Hf4CN3 (Pm-3m) by revPBE (remark: doubtful: it includes the strain energy of another functional's geometry) => energy of mixing from HfN and HfC in the Fm-3m structure -48.95 meV/atom
Hf4C3N (Pm-3m) by WC (remark: doubtful: it includes the strain energy of another functional's geometry) => energy of mixing from HfN and HfC in the Fm-3m structure -55.44 meV/atom